Calculated properties

Pd at the Σ13 (431) symmetric tilt grain boundary about [-111] in fcc Cu, one impurity atom per 0.98 nm²; r2SCAN (remark: not checked against measurements); energy change on moving the solute from a substitutional site in bulk Cu to the free-surface site where cleavage leaves it -0.09 eV
substitutional F at the O site in a-InGaZnO with In:Ga:Zn = 5:1:6, averaged over sites; HISS + transition-state theory with r²SCAN prefactors (remark: a learned potential made the glass; not checked against measurements; a lower hop is often missed; one hop doesn't show how mobile it is); log10 of the F jump frequency per second via the lowest-barrier path, q = +1, at 100 °C -11.6; log10 of the F jump frequency per second via the lowest-barrier path, q = +1, at 250 °C -4.6; log10 of the F jump frequency per second via the lowest-barrier path, q = +1, at 400 °C -0.8
the aqueous cleavage of the Ge-Ge bond of GeH(GeH3)2-GeH3 (a cluster model of germanium) by water (helped by H3PO4), 3 further explicit waters, etchant at 1 mol/L, direct path with no adduct; r²SCAN-D4/SMD//B3LYP-D4 (remark: this method missed its lab check; the change with temperature is unreliable; rough, as its top isn't a saddle; ωB97M-V's barriers for Ge and SiGe are far above those from measured etch rates); log10 of the Eyring rate constant per bond (s⁻¹) at 80 °C and 1 M etchant -16.1; log10 of the Eyring rate constant per bond (s⁻¹) at 160 °C and 1 M etchant -12.4
single S-for-Ni substitution 5.0 Å under the mixed Ni–Si termination of NiSi(010), axes chosen so that b < a < c; BEEF-vdW on rescaled rev-vdW-DF2 geometries (remark: the same calculation in rev-vdW-DF2 missed its lab check on pure metals); substitution energy with S referenced to gas-phase H2S minus H2 and Ni to ferromagnetic bulk Ni 3.34 eV
TS of the protolysis PtF6(g) + CH3OH(g) → Pt(CH3O)F5(g) + HF(g), triplet pathway, step 2 of 2; ωB97X-D3(BJ); distance between the H and F atoms that become bonded in the reaction 0.95 angstrom; H–F Mayer BO (bond made in the reaction) 0.89
W adatom on the Si/W-terminated (103) surface of C11b WSi2, bulk-terminated surface; r²SCAN + transition-state theory with r²SCAN vibrations (remark: this method missed its lab check on pure metals' adatoms; its lowest form is W on Si's site plus Si adatom; this ideal face wouldn't be stable in equilibrium; may not be converged with the cell's size); log10 of the surface diffusion coefficient for mass transport times layer thickness, δD_s in cm³/s, at 100 °C along [010] for the stoichiometric crystal -40.7; log10 of the surface diffusion coefficient for mass transport times layer thickness, δD_s in cm³/s, at 300 °C along [010] for the stoichiometric crystal -29.7; log10 of the surface diffusion coefficient for mass transport times layer thickness, δD_s in cm³/s, at 400 °C along [010] for the stoichiometric crystal -26.7
Hf0.25Zr0.75O2:La (12.5 cat%) in the monoclinic P21/c phase with compensating V_O on 3.12% of sites, zero pressure, one Zr21Hf7La4O62 SQS; LDA (remark: not checked against measurements; the polar phase is strongly distorted); total energy relative to the ferroelectric orthorhombic phase (Pca21) 10.4 meV per formula unit
x = 1.75 composition of a-SiOₓ modeled by Si40O70, one He atom, at one cell's bottleneck, in a ring of 7 Si and 6 O atoms, centred 2.45 Å from the nearest atom of the undisturbed glass, closest contact He to O 2.52 Å; PBE0-D3(BJ) on r²SCAN+rVV10 geometries (remark: not checked against measurements; the glass is a bond-switching model); permeation energy barrier ΔE_perm (top of the easiest pathway through the glass, with the free gas as zero) 0.06 eV; ETS − E_min for diffusion (TS: highest point of the easiest path through the glass, min: lowest-energy site) 0.12 eV
uncharged 180° domain wall in an SnS-type monolayer of Pb2SSe (Pb and S above, Pb and Se below), two walls every 10 cells, initial wall centre on a row whose metal sits up; r²SCAN+rVV10 (remark: not checked against measurements; the walls overlap; the wall may be at a saddle, and functionals differ widely); σDW (negative if stripe domains are more stable) 2.89 meV/Å; maximum polar displacement between domain walls normalized to the single-domain value 0.84
gaseous Ni(Me-amd)(HCOO), Me-amd: N,N'-dimethylacetamidinate; PW6B95-D3(BJ)//ωB97X-D3(BJ) (remark: spin-contaminated); spin-splitting energy E(S = 1) − E(S = 0) 9.0 kJ mol⁻¹
a (100) superlattice of rutile TiO2 and ZrO2, 7 and 1 cation planes in turn, stress-free, space group P2, the ideal rutile cell's axes; PBEsol on r²SCAN+rVV10 geometries (remark: not checked against measurements; the rutile cell can't hold a distortion that may lower it); site-averaged aa component of the Ti Born effective charge tensor 6.11 e; mean Born charge of titanium in the b direction 6.31 e; average Born effective charge of Ti along the c axis 7.62 e; site-averaged aa component of the Zr Born effective charge tensor 7.17 e; mean Born charge of zirconium in the b direction 5.87 e; average Born effective charge of Zr along the c axis 6.36 e
NH2/NH-terminated β-Si3N4(0001) (6.0 NH2/nm², 6.0 NH/nm²), etch step (*N)2Si(OH)2 + H2O(g) + H2O(g) → (*N)Si(OH)3 + *NH + H2O(g) (H2O breaking the Si-N back bond, with a second H2O as the proton's relay; once the site has reacted with 1 H2O; the site also has a dative bond to *NH2), 1.50 nm² supercell; r²SCAN+rVV10 (remark: this method missed its lab check on barriers; a higher saddle may lie on the way; a lower path may exist; includes the relief of any strain from the step before; other bonds change too); activation energy, Ea, relative to an intermediate 2.11 eV; transition-state energy relative to the separated reactants 0.78 eV; energy barrier for the back reaction from the adsorbed product complex 2.74 eV
polar orthorhombic (Pca21) HfO2 with Sc on 3.12% of the cation sites and H on 1.56% of the anion sites, zero stress, single Hf31ScO63H SQS cell, homogeneous polarization switching with polar and spacer layers interchanged; r²SCAN+rVV10; mean anion displacement relative to the cations 0.568 angstrom; path-averaged effective charge of an anion -1.93 e
cubic yttrium oxide, vacancy–Ca complex (V_O–Ca_Y), charge +1, on the Y site with 6 O at 2.28 Å, atom: O with 3 Y at 2.24 to 2.29 Å and 1 Ca at 2.33 Å, 2.3 Å from the defect; r²SCAN ΔSCF (remark: such values missed their lab check); ΔEB(O 1s) relative to the perfect crystal 0.21 eV; initial-state component of the oxygen 1s XPS chemical shift, referenced to the defect-free host 0.25 eV; core-hole screening component of the oxygen 1s XPS chemical shift vs. the defect-free crystal -0.04 eV
gas-phase abstraction Ru(Me-amd)2(CO)2 + CH3 → Ru(CH3NC(CH3)NCH2)(Me-amd)(CO)2 + CH4, Me-amd: N,N'-dimethylacetamidinate; PW6B95-D3(BJ)//ωB97X-D3(BJ) (remark: the same calculation in ωB97M-V missed its lab check on transition metals' reaction enthalpies); 298 K reaction enthalpy -94.5 kJ mol⁻¹
reaction C6H6* → CHCHCHCHCHCH* on Pt(111); RPBE//rev-vdW-DF2; Ea from the adsorbed reactant 1.88 eV; transition-state energy relative to the gas-phase reactant 1.65 eV
gaseous Ni(CO)2(CNMe), name: dicarbonyl(methyl isocyanide)nickel; binary-encounter-Bethe (BEB) theory on G0W0 levels//ωB97X-D3(BJ) (remark: not checked against measurements); maximum total EI cross section 17.5 Å²; electron energy at the peak of the ionisation cross section 94 eV
amorphous Ga-Zn oxide (Ga:Zn = 1:2), metal atom (of those within 4 Å) whose 1s level changes most at an O vacancy (charge +2); LAK ΔSCF on r²SCAN geometries (remark: not checked against measurements; a learned potential made the glass; some sites include a lasting rearrangement of the glass); 1σ width of the Ga 2p core-level shift (CLS) distribution for the 6 sites where that species is Ga 0.45 eV
amorphous ternary oxide containing gallium and zinc in a mole ratio of 5 to 1, Ga atom (bonded to 5 O at 1.88 to 2.04 Å), defect-free, melt-quenched sample 3; r2SCAN (remark: such values missed their lab check; a learned potential made the glass); ⁷¹Ga quadrupole coupling constant (C_Q) -12.5 MHz; quadrupolar asymmetry 0.77
stibnite antimony trisulfide (Pnma, #62), interstitial Pd atom (Pd_i); DD-RSH-CAM (remark: a lower state may be missing; less sure for a partly filled d or f shell; a charge may not be stable; this method missed its lab check); E(4+/2+) - E_VBM 0.18 eV; E_CBM - E(4+/2+) 1.63 eV; E(2+/+) - E_VBM 0.71 eV; E_CBM - E(2+/+) 1.10 eV; E(+/0) - E_VBM 0.78 eV; E_CBM - E(+/0) 1.04 eV
w-aluminum nitride, H–Zr complex (H_i–Zr_Al), charge +1, spin 1/2, about Cs symmetry, nucleus: Al with 4 N at 1.88 to 1.90 Å, 3.92 Å from the atom with the most spin, mean of 2 alike; r²SCAN on HSE06 geometries (remark: this charge is never the stable one); atomic spin population (Voronoi partitioning) 0.014 electrons
tantalum disilicide (P6222, #180), suspended 1 nm diameter [0001]-oriented nanowire, wire stoichiometry Ta12Si24, 36 atoms in the 1D unit cell; RPBE on rescaled r²SCAN geometries (remark: this method missed its lab check on elements' work functions; partly reconstructed from the ideal cut); work function 4.38 eV
SiHCl3 adsorbed on Si-terminated PtSi(011) (axes b < a < c) precovered with 3.8 CH2CHCH2 per nm², 1.58 nm² surface supercell; r²SCAN+rVV10//rev-vdW-DF2 (remark: the same calculation in rev-vdW-DF2 missed its lab check on clean surfaces); E_ads (negative if bound) -0.47 eV; change in adsorption energy relative to the clean surface (positive = weaker binding) -0.05 eV
amorphous InGaZnO4, O atom (bonded to 1 In, 1 Ga and 2 Zn; to 1 In, 1 Ga and 1 Zn without the defect; 3.24 Å from the defect) at an O vacancy with one H 2.1 Å away (charge -1; as H on metal; the missing O was bonded to 1 Ga and 2 Zn; the metals nearest to the vacant site are Zn at 1.4 Å, Ga at 1.6 Å, Zn at 2.8 Å, Zn at 3.4 Å and Zn at 3.6 Å); r2SCAN (remark: such values missed their lab check; a learned potential made the glass; metals trap two of the electrons, and in HSE06 such forms are almost never as stable as charge +1); NQCC C_Q for ¹⁷O -2.51 MHz; quadrupolar asymmetry 0.52
luzonite-type Ga3AlAs4, Sb substituting for Ga (Sb_Ga), ordered structure, atoms exchanged with the bulk elements; r²SCAN with HSE06 band edges (remark: not checked against measurements); defect formation energy at mid-gap 2.53 eV; ground-state defect charge for EF − EV = Eg/2 1 e
α-cristobalite SiO2(101) surface with 4.9 single silanol groups per nm², O atom (in GeH3O3; bonded to H and O; accepting an H bond from O, donating an H bond to O) of the adsorbed product of the step O-GeH3* + O3 → O-GeH2(OOOH)* (earlier: Ge2H6 binds at O-H and loses GeH3 as GeH4; GeH3 = germyl), coverage 0.61 × 10¹⁴ cm⁻²; PBEsol ΔSCF on r²SCAN+rVV10 geometries (remark: not checked against measurements; the product may have lower forms); O 1s BE shift (reference: O attached to O in O3 vapor) -2.33 eV
gallium arsenide (F-43m, #216), interstitial beryllium at the 90° Shockley partial with an gallium core, Burgers vector 1/6⟨112⟩, line along ⟨110⟩, glide plane (111), core structure: glide set, with the double-period reconstruction, one defect per 16.0 Å of line; HSE06 on r²SCAN geometries (remark: the same calculation in r2SCAN missed its lab check in Si; includes the potential of a charged line, which depends on the cell); defect–dislocation interaction energy at defect charge q = +2, with attraction counted as positive 1.46 eV
monoclinic zirconia (P21/c, #14), Ru substituting for Zr (Ru_Zr), charge -3, spin 1/2, about C1 symmetry, nucleus: O with 2 Zr at 1.92 to 2.00 Å, 2.89 Å from the atom with the most spin; HSE06 (remark: this charge is never the stable one; the sign means little, as η is near 1); eQV_zz/h at the ¹⁷O nucleus 1.29 MHz; η_EFG 1
isolated GaN(0001) slab of 7 cation planes built from the P6_3mc wurtzite phase, 2×2 cell, 3 pairs of OH⁻ (+ face) and H⁺ (− face), 1 Ga → Sc per 35 Å² cell, dopants in the outermost cation plane at the + face; LDA on r²SCAN+rVV10 geometries (remark: the same calculation in r2SCAN+rVV10 missed its lab check); energy of segregation from the centre of the film (negative if favourable) -1.884 eV per Sc
F_i defect in amorphous In-Ga-Zn oxide, cation ratio In:Ga:Zn = 1:2:1; HSE06 (relaxed in HSE06) (remark: a learned potential made the glass; not checked against measurements; a lower hop is often missed; one hop doesn't show how mobile it is); σ(Em,min) over sites, F single hop, q = -1 0.34 eV
niobium disilicide (P6222, #180), diffusion of interstitial Ta; r2SCAN; Q_Bader(Ta), lowest-energy state 0.87 e; Ta magnetic moment in the lowest-energy configuration 0 μ_B; relaxation volume Ω_rel of the lowest-energy state 22.5 Å^3; minimum Ta-Si distance in the ground state 2.57 angstrom; minimum Ta-Nb distance in the ground state 2.59 angstrom
single Y atom on freestanding monolayer 1H-MoSe2 with an O_Se substitutional defect in the upper face; rev-vdW-DF2 on r²SCAN+rVV10 geometries (remark: not checked against measurements; from below, a trap on the path costs more to leave; assumes that the spin changes freely); through-layer migration barrier for an atom landing on the upper face, relative to its landing site 2.55 eV; Eb(bottom→top) through the sheet, referenced to the landing site 1.33 eV